Computed values

[r2SCAN+rVV10] monoclinic Cs₂TlAs₄P₃ (No. 9): computed bandgap = 1.71 eV
[DD-RSH-CAM with spin-orbit coupling] CaMg2Se3 (P-3m1): computed bandgap = 3.62 eV
[r2SCAN] hexagonal Ti₃C₂S (No. 194): computed bandgap = 0.00 eV
[HSE06] Sr4La4Al7ReO24 (P-43m): computed bandgap = 1.93 eV
[HSE06] trigonal Ge₃Te₂ (No. 164): computed bandgap = 0.00 eV
[HSE06+D3] rhombohedral CdBrCl (No. 160): computed bandgap = 4.24 eV
[HSE06+D3] HgMo2Te4 (R-3m): computed bandgap = 1.03 eV
[HSE06] rhombohedral Ga₅O₃(BO₃)₃ (No. 167): computed bandgap = 5.58 eV
[r2SCAN] orthorhombic SrMg(TeO₃)₂ (No. 62): computed bandgap = 2.67 eV
[HSE06] ScSbO4 (I41md): computed bandgap = 3.03 eV
[DD-RSH-CAM with spin-orbit coupling] rhombohedral SrYAlTiO₆ (No. 146): computed bandgap = 6.21 eV
[HSE06] trigonal MgZnSbI (No. 164): computed bandgap = 0.41 eV